Simulation summary

We ran r2SCAN+rVV10 on Th<sub>4</sub>Ge<sub>3</sub>N<sub>2</sub>(1 0 0) (C2/m) and found that its electron work function is 3.22 eV.
When Sc<sub>3</sub>TiO<sub>6</sub> (P2<sub>1</sub>/m) is calculated with r²SCAN, the K<sub>0</sub> is 178 GPa.
We ran r²SCAN on Fe<sub>3</sub>Ga<sub>2</sub> (R-3m) and found that its average volume per atom is 13.7 Å³ per atom.
When Ga<sub>2</sub>AlAsSe<sub>3</sub>(2 0 1) (Cm) is calculated with r²SCAN (remark: may be polar), the surface energy γ is 0.53 J m⁻².
We ran r2SCAN+rVV10 on BaY<sub>2</sub>O<sub>4</sub>(0 0 1) (Pnma) and found that its surface energy γ is 1.10 J m⁻².
We ran r2SCANh on SrGeSe<sub>2</sub> (Pmc2<sub>1</sub>) and found that its magnetic moment is 0.00 Bohr magnetons per atom.
We ran the study of adsorption in HSE06+D4 (starting from r2SCAN's structures) on the (111) surface of Y2AuGe (Amm2) and found that its E<sub>ads</sub>(O) from HSE06+D4 is -1.70 eV.
When the (110) surface of Sr2MgWO6 (C2/m) is calculated with r²SCAN, the surface energy γ is 1.35 J m⁻².